Q: What does r2SCAN+rVV10 give for the FeRh (100)/CaSe (100) interface (remark: this method failed a lab check: work of separation)?
A: The separation work is 1.55 J/m2.

Task: estimate the r2SCAN+rVV10 result for the BaF2 (111)/SrV2O6 (100) interface.
Answer: separation work 0.150 J/m2, shortest film–substrate distance 2.68 Å and interface dipole 0.0996 eV

Q: What does r2SCAN+rVV10 give for the SrO (100)/cubic ZrO2 (111) interface?
A: The separation work is 0.789 J/m2, the shortest film–substrate distance is 1.93 Å and the interface dipole is -1.72 eV.

Q: What does r2SCAN+rVV10 with HSE06 band edges give for the LiBr (110)/Si (110) heterojunction, lattice match 3?
A: The band offset VBM(film) − VBM(substrate) is -3.10 eV and the band offset CBM(film) − CBM(substrate) is 1.91 eV.

Q: What does HSE06 + spin-orbit coupling give for the GaAs1−xSbx (x = 0.5625)/AlAs heterojunction on In0.125Al0.875As(110)?
A: The band offset CBM(second layer) − CBM(first layer) is 0.0408 eV, the band offset VBM(first layer) − VBM(second layer) is 1.25 eV, the theoretical band gap Eg of the first layer is 0.667 eV and the theoretical band gap Eg of the second layer is 1.96 eV.

Task: estimate the r²SCAN result for Pa2Si (P6222).
Answer: K0 107 GPa

Task: estimate the r2SCAN+rVV10 result for the HfSe2 (0001)/hexagonal ZnS (0001)A interface.
Answer: separation work 0.125 J/m2, shortest film–substrate distance 2.49 Å and interface dipole -0.145 eV

Q: What does r2SCAN+rVV10 with HSE06 band edges give for the hexagonal CdSe (10-10)/HgCdTe2 (100) [zincblende (110)] heterojunction?
A: The band offset VBM(film) − VBM(substrate) is -0.648 eV and the band offset CBM(film) − CBM(substrate) is 0.377 eV.